Q: What does PET-OMAD-S (machine-learned potential) give for Mg₄IrAuSn₂ (space group P6̄m2)?
A: The volume per atom is 19.7 Å^3/atom.

Task: estimate the r2SCAN result for Ta₅Si (space group R3̄m).
Answer: volume per atom 17.7 Å^3/atom

Q: What does HSE06 give for In₇P₅Sb₂ (space group R3m)?
A: The volume per atom is 28.2 Å^3/atom.

Q: What does PBEsol give for Ag₂CuIn (space group Pmmm)?
A: The volume per atom is 16.4 Å^3/atom.

Task: estimate the PBEsol result for TiV2Ru (space group Immm).
Answer: volume per atom 13.6 Å^3/atom

Q: What does PBEsol give for NaTaN₂ (space group R3̄m) (at a pressure of 2.5 GPa)?
A: The volume per atom is 11.6 Å^3/atom.

Q: What does mBEEF give for Ta₂Nb₃W (space group R3̄m)?
A: The volume per atom is 17.7 Å^3/atom.

Q: What does PET-OMAD-S+D3(BJ) (machine-learned potential) give for KIrS₂ (space group R3m) (+3% axial strain in the [0001] direction)?
A: The volume per atom is 19.3 Å^3/atom.

Q: What does r2SCAN+D3(BJ) give for N (space group P6₃/mmc) (at a pressure of 1.5 GPa) (remark: doubtful: two programs disagree under rVV10)?
A: The volume per atom is 17.1 Å^3/atom.

Q: What does r2SCAN give for Al₂BP₂As (space group P3m1)?
A: The volume per atom is 18.3 Å^3/atom.

Q: What does HSE06 give for BaMgAl₃ (space group F222)?
A: The volume per atom is 25.1 Å^3/atom.

Q: What does PET-MAD-S 1.6 (machine-learned potential) give for Ga3AlN3As (space group Pm)?
A: The volume per atom is 13.4 Å^3/atom.